DFT results

1. trigonal TlPdYb (P31m, trigonal), gallium substituting for thallium (GaTl), 1 out of 9: LDA density of states N(E) averaged over approximately E_F ± 0.4 eV 0.440 states/eV per atom
2. orthorhombic AlPtLu (Pnma, orthorhombic): r2SCAN density of states N(E) averaged over approximately E_F ± 0.4 eV 0.425 states/eV per atom
3. Sn5Ge11 (P1), neutral Ge vacancy (site 11 of 11), 48-atom cell: BEEF-vdW (remark: doubtful) density of states N(E) averaged over approximately E_F ± 0.4 eV 0.182 states/eV per atom
4. RuPdAs (F-43m): HSE03 density of states N(E) averaged over approximately E_F ± 0.4 eV 0.392 states/eV per atom
5. Hf5AlSn2 (C2/c), Ta substituting for Hf (15-fold site), 1 in 20: r2SCAN density of states N(E) averaged over approximately E_F ± 0.4 eV 0.723 states/eV per atom
6. orthorhombic GaCoCuO4 (Imma, orthorhombic), nickel substituting for cobalt (NiCo), 1 out of 4: PBEsol (remark: not the ground state) density of states N(E) averaged over approximately E_F ± 0.4 eV 0.657 states/eV per atom, DOS spin polarization near E_F -8.96 %, total spin magnetic moment of the cell 9.45 μB, largest atomic spin magnetic moment 2.388 μB
7. orthorhombic Rh8ZrSb2 (Immm, orthorhombic): HSE06 density of states N(E) averaged over approximately E_F ± 0.4 eV 0.516 states/eV per atom
8. orthorhombic Sc3Mg5 (Cmmm, orthorhombic), neutral magnesium vacancy (VMg) (site 3 of 3), calculated in a cell of 32 atoms: r2SCAN density of states N(E) averaged over approximately E_F ± 0.4 eV 0.878 states/eV per atom